Computed values

| Crystal | Space group | Method | Remark | Transport spin polarization for the optimal current direction [%] | Maximal altermagnetic spin-splitting energy [eV] | Average altermagnetic (AM) splitting of opposite-spin bands [eV] |
|---|---|---|---|---|---|---|
| Mn3Fe2Si3 | P6_3/mcm | r²SCAN | not an altermagnet | 0.00 | 0.00 | 0.000 |
| Fe2AlB2 MAB phase | - | r²SCAN | not an altermagnet | 0.00 | 0.00 | 0.000 |
| CuZnMo2O8 | P1 | r2SCAN+U | not an altermagnet | 0.00 | 0.00 | 0.000 |
| Bi2CuFeO6 | R3 | r2SCAN+U | not an altermagnet | 0.00 | 0.00 | 0.000 |
| La11V12O36 | P1 | r2SCAN+U | not an altermagnet | 0.00 | 0.00 | 0.000 |
| Co2FeAl | Fm-3m | r²SCAN | not an altermagnet | 0.00 | 0.00 | 0.000 |
| Tl4Ni7(PO4)6 | Cm | r2SCAN+U | not an altermagnet | 0.00 | 0.00 | 0.000 |
| V2Mo2O11 | R-3m | r2SCAN+U | not an altermagnet | 0.00 | 0.00 | 0.000 |